{"compound": "V3Ir7", "space_group": "C2/m, No. 12", "method": "r2SCAN", "resistivity times mean free path along worst axis [×10⁻¹⁶ Ω m²]": 15.6}
{"compound": "EuCo3O6", "space_group": "C2/m, No. 12", "method": "r2SCAN+U", "resistivity times mean free path along worst axis [×10⁻¹⁶ Ω m²]": 526, "spin polarisation of current [%]": 99}
{"compound": "YAu4In3", "space_group": "R-3m, No. 166", "method": "r2SCAN", "resistivity times mean free path along worst axis [×10⁻¹⁶ Ω m²]": 15.6}
{"compound": "Ti3FeAl3Si2", "space_group": "P-62m, No. 189", "method": "r2SCAN", "resistivity times mean free path along worst axis [×10⁻¹⁶ Ω m²]": 56.9}
{"compound": "Sr2Pd4In3", "space_group": "Cmce, No. 64", "method": "r2SCAN", "resistivity times mean free path along worst axis [×10⁻¹⁶ Ω m²]": 22.5}
{"compound": "SrLaTeSe", "space_group": "R3m, No. 160", "method": "r2SCAN+rVV10", "resistivity times mean free path along worst axis [×10⁻¹⁶ Ω m²]": 28.1}
{"compound": "La2NiCuCd4", "space_group": "Amm2, No. 38", "method": "r2SCAN", "resistivity times mean free path along worst axis [×10⁻¹⁶ Ω m²]": 73.2}
{"compound": "Nb4GeC2", "space_group": "Cmcm, No. 63", "method": "r2SCAN", "resistivity times mean free path along worst axis [×10⁻¹⁶ Ω m²]": 23.1}
{"compound": "Ti2Pd8Sb", "space_group": "C2/m", "method": "r2SCAN", "resistivity times mean free path along worst axis [×10⁻¹⁶ Ω m²]": 27.8}
{"compound": "Sr2MgRh3Zn4", "space_group": "P-4m2", "method": "r2SCAN", "resistivity times mean free path along worst axis [×10⁻¹⁶ Ω m²]": 28.0}
{"compound": "HoPtAl", "space_group": "Pnma, No. 62", "method": "r2SCAN", "resistivity times mean free path along worst axis [×10⁻¹⁶ Ω m²]": 26.2}
{"compound": "IrCu3", "space_group": "R-3m, No. 166", "method": "r2SCAN", "resistivity times mean free path along worst axis [×10⁻¹⁶ Ω m²]": 10.6}
{"compound": "La5Mg", "space_group": "P4/mmm, No. 123", "method": "r2SCAN", "resistivity times mean free path along worst axis [×10⁻¹⁶ Ω m²]": 32.1}
{"compound": "La2Ir4GaP3", "space_group": "P-4m2", "method": "r2SCAN", "resistivity times mean free path along worst axis [×10⁻¹⁶ Ω m²]": 37.3}
{"compound": "DyPt4In4", "space_group": "P63/mmc", "method": "r2SCAN", "resistivity times mean free path along worst axis [×10⁻¹⁶ Ω m²]": 51.0}
{"compound": "InSb2Te", "space_group": "C2/m, No. 12", "method": "r2SCAN+rVV10", "resistivity times mean free path along worst axis [×10⁻¹⁶ Ω m²]": 29.8}
{"compound": "Sr3PtAg3", "space_group": "C2/m", "method": "r2SCAN", "resistivity times mean free path along worst axis [×10⁻¹⁶ Ω m²]": 34.0}
{"compound": "TiRh2Al8", "space_group": "Immm, No. 71", "method": "r2SCAN", "resistivity times mean free path along worst axis [×10⁻¹⁶ Ω m²]": 45.0}
{"compound": "La2Pt2Sn", "space_group": "P4/mbm, No. 127", "method": "r2SCAN", "resistivity times mean free path along worst axis [×10⁻¹⁶ Ω m²]": 24.5}
{"compound": "Y6MgZn5", "space_group": "Immm, No. 71", "method": "r2SCAN", "resistivity times mean free path along worst axis [×10⁻¹⁶ Ω m²]": 20.3}
{"compound": "Ca2LaIr", "space_group": "Pnma, No. 62", "method": "r2SCAN", "resistivity times mean free path along worst axis [×10⁻¹⁶ Ω m²]": 56.3}
{"compound": "In4Bi", "space_group": "Cmce, No. 64", "method": "r2SCAN+rVV10", "resistivity times mean free path along worst axis [×10⁻¹⁶ Ω m²]": 15.6}
{"compound": "Cr4Mn2Ga3N3", "space_group": "C2/c, No. 15", "method": "r2SCAN", "resistivity times mean free path along worst axis [×10⁻¹⁶ Ω m²]": 751}
{"compound": "Ca2Co5B4", "space_group": "Fmmm, No. 69", "method": "r2SCAN", "resistivity times mean free path along worst axis [×10⁻¹⁶ Ω m²]": 19.4, "spin polarisation of current [%]": -4}
{"compound": "NiPSe", "space_group": "Pmn21, No. 31", "method": "r2SCAN", "resistivity times mean free path along worst axis [×10⁻¹⁶ Ω m²]": 13.4}
{"compound": "AgSn2Bi", "space_group": "P4/mmm", "method": "r2SCAN+rVV10", "resistivity times mean free path along worst axis [×10⁻¹⁶ Ω m²]": 11.0}
{"compound": "SrCrN3", "space_group": "P21/m", "method": "r2SCAN", "resistivity times mean free path along worst axis [×10⁻¹⁶ Ω m²]": 180, "spin polarisation of current [%]": 99}
{"compound": "ScIrSb", "space_group": "Pnma, No. 62", "method": "r2SCAN", "resistivity times mean free path along worst axis [×10⁻¹⁶ Ω m²]": 34.9}
{"compound": "Y5Al3C4", "space_group": "P4/mbm", "method": "r2SCAN", "resistivity times mean free path along worst axis [×10⁻¹⁶ Ω m²]": 40.2}
{"compound": "Mg14SnSi", "space_group": "P-6m2, No. 187", "method": "r2SCAN", "resistivity times mean free path along worst axis [×10⁻¹⁶ Ω m²]": 15.6}
{"compound": "Ir5In6", "space_group": "Immm, No. 71", "method": "r2SCAN", "resistivity times mean free path along worst axis [×10⁻¹⁶ Ω m²]": 35.2}
{"compound": "BaAg2Ge2", "space_group": "I4/mmm, No. 139", "method": "r2SCAN", "resistivity times mean free path along worst axis [×10⁻¹⁶ Ω m²]": 18.3}